Simulation summary

| Crystal | Space group | Method | Remark | Theoretical band gap [eV] |
|---|---|---|---|---|
| monoclinic Ce2SCl4 | C2/c, No. 15 | hybrid DFT (HSE06) | - | 4.12 |
| HfMoAl6 | P4/mmm | DFT (r2SCAN) | - | 0.00 |
| hexagonal Sr5Mg19Si12 | P-62m, No. 189 | hybrid DFT (HSE06) | - | 0.00 |
| monoclinic ordered GeTe0.8Se0.2 | C2/m, No. 12 | hybrid DFT (HSE06) | - | 0.41 |
| K3Pm2DyS6 | C2/m | hybrid DFT (HSE06) | 4f levels left out | 3.16 |
| hexagonal Mg3PtAl3Ge2 | P-62m, No. 189 | DFT (r2SCAN) | - | 0.00 |
| Ta5S8 | C2/m | hybrid DFT (HSE06) | - | 0.00 |
| orthorhombic YAgSnS3 | Pnma, No. 62 | hybrid DFT (HSE06) | - | 2.28 |
| monoclinic BaCm(PO4)2 | C2/c, No. 15 | hybrid DFT (HSE06) | - | 0.28 |
| monoclinic Na2InNpS4 | P2/m, No. 10 | hybrid DFT (HSE06) | - | 0.95 |
| cubic La3Ag3Sb4 | I-43d, No. 220 | hybrid DFT (HSE06) | - | 0.81 |
| RbInTiF6 | Cm | r2SCAN+U | - | 2.86 |
| Zr6BSb2 | P-62m | DFT (r2SCAN) | - | 0.00 |
| triclinic CsCdCo2Cl8 | P-1, No. 2 | hybrid DFT (HSE06) | - | 0.21 |
| monoclinic CrAs4 | C2/c, No. 15 | hybrid DFT (HSE06) | - | 0.00 |
| triclinic C12H11ClN4O | P-1, No. 2 | hybrid DFT (HSE06) | - | 3.84 |
| hexagonal Sc3Mg2Pt3 | P6_3/mcm, No. 193 | DFT (r2SCAN) | - | 0.00 |
| monoclinic ThB2O5 | C2/c, No. 15 | hybrid DFT (HSE06) | - | 6.94 |
| Ag2BeSiS4 | I-4 | GW (G0W0@r2SCAN) | - | 3.57 |
| triclinic C23H40N2O5 | P1, No. 1 | hybrid DFT (HSE06) | - | 4.94 |
| monoclinic Gd3Sc2S7 | Cm, No. 8 | hybrid DFT (HSE06) | - | 0.00 |
| NaPuAsO | P4/nmm | hybrid DFT (HSE06) | - | 0.00 |
| monoclinic (O2)SnF5 | C2, No. 5 | hybrid DFT (HSE06) | - | 2.86 |
| tetragonal Sr8As5Br | I-4, No. 82 | hybrid DFT (HSE06) | - | 1.88 |